Calculated properties

- Zn2SiO5 (Imm2), at 600 K: DFT-r2SCAN median free path of the heat carriers 25 nm, median velocity of the phonons responsible for heat conduction 2.8 km/s, median heat-carrier lifetime 6.3 ps
- AlO3Yb perovskite, temperature: 600 K: DFT-r2SCAN median free path of the heat carriers 31 nm, median velocity of the phonons responsible for heat conduction 3.1 km/s, median heat-carrier lifetime 8.7 ps
- ordered Hf0.5Ti0.5O2 (P-1, triclinic), temperature: 300 K: DFT-r2SCAN median free path of the heat carriers 25 nm, median velocity of the phonons responsible for heat conduction 3.0 km/s, median heat-carrier lifetime 7.1 ps
- α-FSY, temperature: 300 K: DFT-r2SCAN median free path of the heat carriers 12 nm, median velocity of the phonons responsible for heat conduction 3.3 km/s, median heat-carrier lifetime 3.6 ps